We ran r2SCAN meta-GGA on amorphous SiO2/HfO2 with an oxide layer of 75% Ge and 25% W (remark: a learned potential made the glass) and found that its Vt shift is -0.107 V, its thickness added by the inserted layer is 3.20 Å and its formation energy per cation from the crystalline oxide is 0.300 eV.
We ran r2SCAN meta-GGA on an amorphous SiO2–HfO2 dielectric stack incorporating a layer of Te–La–O with cation fractions of 75% Te and 25% La (remark: a learned potential made the glass) and found that its Vt shift is -0.716 V, its thickness added by the inserted layer is 3.47 Å and its formation energy per cation from the crystalline oxide is -0.390 eV.
When an amorphous SiO2–HfO2 dielectric stack incorporating a layer of Nb–U–O with cation fractions of 75% Nb and 25% U is calculated with r2SCAN meta-GGA (remark: a learned potential made the glass), the Vt shift is -0.193 V, the thickness added by the inserted layer is 3.56 Å and the formation energy per cation from the crystalline oxide is 0.117 eV.
When an amorphous SiO2–HfO2 dielectric stack incorporating a layer of Nb–Sr–O with cation fractions of 50% Nb and 50% Sr is calculated with r2SCAN meta-GGA (remark: a learned potential made the glass), the Vt shift is -0.762 V, the thickness added by the inserted layer is 2.91 Å and the formation energy per cation from the crystalline oxide is -0.751 eV.